First-principles data

Task: estimate the HSE06 result for a neutral native Ag interstitial in silver orthoarsenate [P-1, triclinic] (pure-element reservoirs, 32-atom supercell) (remark: doubtful: it includes the strain energy of another functional's geometry).
Answer: formation energy 1.72 eV

Q: What does PET-OMAD-S (machine-learned potential) give for a neutral N vacancy (site 1 of 5) in Hf2Nb4CN5 [P3m1] (48-atom cell, from the pure elements)?
A: The formation energy is 2.30 eV.

Q: What does r2SCAN give for a neutral Bi vacancy in LiSc2BiO6 [R3, rhombohedral] (pure-element reservoirs, 40-atom supercell)?
A: The formation energy is 9.44 eV.

Task: estimate the WC result for a neutral H interstitial in LiBaInCl6 [P312, trigonal] (pure-element reservoirs, 27-atom supercell) (remark: doubtful: it includes the strain energy of another functional's geometry).
Answer: formation energy 1.33 eV

Task: estimate the HSE06 result for a neutral O vacancy (site 2 of 3) in baryte (barium sulphate) (pure-element reservoirs, 48-atom supercell) (remark: doubtful: it includes the strain energy of another functional's geometry).
Answer: formation energy 2.95 eV

Task: estimate the r2SCAN result for a neutral Fe vacancy in BaFeP [P4/nmm, tetragonal] (pure-element reservoirs, 24-atom supercell).
Answer: formation energy 1.17 eV

Q: What does HSE06 give for a neutral Si vacancy (4-fold site) in Ta2RuNiSi2 [R3m] (24-atom cell, from the pure elements) (remark: doubtful: it includes the strain energy of another functional's geometry)?
A: The formation energy is 4.92 eV.

Q: What does r2SCAN give for a neutral W vacancy (site 2 of 2) in TiW2NbO8 [Pmmm] (36-atom cell, from the pure elements)?
A: The formation energy is -0.55 eV.

Q: What does LDA give for a neutral Zr-on-Hf antisite defect in Hf2ZrSn2Se10 [P-1, triclinic] (pure-element reservoirs, 30-atom supercell) (remark: doubtful: it includes the strain energy of another functional's geometry)?
A: The formation energy is -0.08 eV.

Task: estimate the PBEsol result for a neutral H interstitial in LuCr4Al8 [I4/mmm, tetragonal] (pure-element reservoirs, 26-atom supercell).
Answer: formation energy -0.48 eV

Q: What does PBEsol give for a neutral Ga vacancy in AgCu2GaS4 [Pmn21, orthorhombic] (pure-element reservoirs, 32-atom supercell)?
A: The formation energy is 3.58 eV.

Q: What does r2SCAN give for a neutral Ga-on-Al antisite defect (next to 1 As and 5 P) in GaAl6P3As4 [P-1, triclinic] (pure-element reservoirs, 28-atom supercell)?
A: The formation energy is 0.66 eV.

Task: estimate the PET-MAD-S 1.6 (machine-learned potential) result for a neutral native S interstitial in TiSn3S4Se4 [Pm, monoclinic] (pure-element reservoirs, 24-atom supercell) (remark: doubtful: it includes the strain energy of another functional's geometry).
Answer: formation energy 1.07 eV

Q: What does HSE06 give for a neutral Hg-on-Zn antisite defect (site 1 of 2) in MgHg2Zn2Te5 [Cm, monoclinic] (pure-element reservoirs, 30-atom supercell) (remark: doubtful: it includes the strain energy of another functional's geometry)?
A: The formation energy is 0.61 eV.

Task: estimate the PET-MAD-S 1.6 (machine-learned potential) result for a neutral Pt vacancy in NbPtPd4 [Cmmm, orthorhombic] (pure-element reservoirs, 36-atom supercell).
Answer: formation energy 2.08 eV

Q: What does HSE06 give for a neutral Y vacancy (17-fold site) in Y3Ru2Al9 [Immm, orthorhombic] (pure-element reservoirs, 42-atom supercell) (remark: doubtful: it includes the strain energy of another functional's geometry)?
A: The formation energy is 4.68 eV.